Simulation summary

Crystal & Symmetry & Case & Method & Result \\
\hline
Hg4CdS5 & P3m1 & - & r2SCAN+rVV10 & density ρ 7.00 g/cm3; signed distance to the hull of all other phases (positive above) 36 meV/atom; cohesive energy (E_coh) 2.28 eV per atom \\
monoclinic ordered Ge0.0625Si0.9375C & Pm & - & r2SCAN+rVV10 & density ρ 3.42 g/cm3; signed distance to the hull of all other phases (positive above) 26 meV/atom; cohesive energy (E_coh) 6.52 eV per atom \\
triclinic Zn20Si20AsN39 & P1 & - & DFT-r2SCAN & density ρ 4.92 g/cm3; signed distance to the hull of all other phases (positive above) 46 meV/atom; cohesive energy (E_coh) 4.82 eV per atom \\
orthorhombic LiAgCdAl2S5 & C222 & - & r2SCAN+rVV10 & density ρ 3.46 g/cm3; signed distance to the hull of all other phases (positive above) 34 meV/atom; cohesive energy (E_coh) 3.97 eV per atom \\
orthorhombic Ti34N41 & Amm2 & - & DFT-r2SCAN & density ρ 4.51 g/cm3; signed distance to the hull of all other phases (positive above) 74 meV/atom; cohesive energy (E_coh) 6.47 eV per atom; DOS at E_F 0.27 per eV per atom \\
MnNb35N18 & Cm & - & DFT-r2SCAN & density ρ 8.15 g/cm3; signed distance to the hull of all other phases (positive above) 16 meV/atom; cohesive energy (E_coh) 6.85 eV per atom; DOS at E_F 0.37 per eV per atom \\
Hf4SiN2 & Cmcm & - & DFT-r2SCAN & density ρ 12.45 g/cm3; signed distance to the hull of all other phases (positive above) 85 meV/atom; cohesive energy (E_coh) 7.02 eV per atom; DOS at E_F 0.38 per eV per atom \\
hexagonal ScNb3S6 & P6322 & - & DFT-r2SCAN & density ρ 4.52 g/cm3; signed distance to the hull of all other phases (positive above) -50 meV/atom; cohesive energy (E_coh) 5.71 eV per atom \\
Ni8Zn3GeSi12 & I-4m2 & - & DFT-r2SCAN & density ρ 5.61 g/cm3; signed distance to the hull of all other phases (positive above) 18 meV/atom; cohesive energy (E_coh) 4.57 eV per atom; DOS at E_F 0.26 per eV per atom \\
hexagonal Zr4GaC3 & P63/mmc & - & DFT-r2SCAN & density ρ 6.48 g/cm3; signed distance to the hull of all other phases (positive above) -3 meV/atom; cohesive energy (E_coh) 7.00 eV per atom; DOS at E_F 0.18 per eV per atom \\
orthorhombic Ti7MoN8 & Immm & - & DFT-r2SCAN & density ρ 5.90 g/cm3; signed distance to the hull of all other phases (positive above) 27 meV/atom; cohesive energy (E_coh) 6.54 eV per atom; DOS at E_F 0.39 per eV per atom \\
orthorhombic BeZn2Si3As6 & Pna21 & - & DFT-r2SCAN & density ρ 4.52 g/cm3; signed distance to the hull of all other phases (positive above) 18 meV/atom; cohesive energy (E_coh) 3.43 eV per atom \\
trigonal Mg4Mo2O9 & P-3c1 & non-spin-polarized & r2SCAN+U & density ρ 4.58 g/cm3 \\
monoclinic Zn3Ga2Al4Se12 & C2 & - & r2SCAN+rVV10 & density ρ 4.63 g/cm3; signed distance to the hull of all other phases (positive above) 23 meV/atom; cohesive energy (E_coh) 3.67 eV per atom \\
monoclinic CsKC4Bi3Se & Pm & - & r2SCAN+rVV10 & density ρ 5.29 g/cm3; signed distance to the hull of all other phases (positive above) 149 meV/atom; cohesive energy (E_coh) 4.54 eV per atom; DOS at E_F 0.15 per eV per atom \\
orthorhombic TaNiTe2 & Pmna & - & DFT-r2SCAN & density ρ 8.66 g/cm3; signed distance to the hull of all other phases (positive above) 4 meV/atom; cohesive energy (E_coh) 4.71 eV per atom; DOS at E_F 0.43 per eV per atom \\